Calculated properties

Calculations on ordered CdS0.4Se0.6 (Imm2) with DFT (r2SCAN) (remark: without LO-TO splitting) yield a maximum zone-center phonon frequency (no LO-TO splitting) of 285 1/cm.

With optB88-vdW, we obtain for Ga2Ir (Fm-3m) (remark: without LO-TO splitting) a maximum zone-center phonon frequency (no LO-TO splitting) of 168 1/cm.

With DFT (PBEsol), we obtain for AsLa2Te (R-3m) (+1% (11-20) biaxial strain) (remark: without LO-TO splitting) a maximum zone-center phonon frequency (no LO-TO splitting) of 173 1/cm.

Calculations on CuIrMgZr (F-43m) with DFT (LDA) (remark: without LO-TO splitting) yield a maximum zone-center phonon frequency (no LO-TO splitting) of 305 1/cm.

Calculations on Zn2Ga3InO8 (R-3m) with SevenNet-0 (machine-learned potential) (remark: without LO-TO splitting) yield a maximum zone-center phonon frequency (no LO-TO splitting) of 624 1/cm.

With DFT (r2SCAN), we obtain for Zn2ScAl3O8 (R-3m) (remark: without LO-TO splitting) a maximum zone-center phonon frequency (no LO-TO splitting) of 732 1/cm.

With HISS+SOC, we obtain for AuCs3I2 (I4/mmm) (remark: without LO-TO splitting) a maximum zone-center phonon frequency (no LO-TO splitting) of 66 1/cm.

Calculations on CrIr10Ta (C2/m) with DFT (PBEsol) (remark: without LO-TO splitting) yield a maximum zone-center phonon frequency (no LO-TO splitting) of 232 1/cm.

Calculations on SeTi (P63/mmc) (-1% [0001] uniaxial strain) with PET-OMAD-S (machine-learned potential) (remark: without LO-TO splitting) yield a maximum zone-center phonon frequency (no LO-TO splitting) of 287 1/cm.

With hybrid DFT (HSE06), we obtain for AgAsTe2Y2 (I-4m2) (remark: without LO-TO splitting) a maximum zone-center phonon frequency (no LO-TO splitting) of 198 1/cm.

With DFT (PBEsol), we obtain for Hg3STe2 (Imm2) (remark: without LO-TO splitting) a maximum zone-center phonon frequency (no LO-TO splitting) of 244 1/cm.

Calculations on Al4N3P (Pm) with PET-OMat-S (machine-learned potential) (remark: without LO-TO splitting) yield a maximum zone-center phonon frequency (no LO-TO splitting) of 704 1/cm.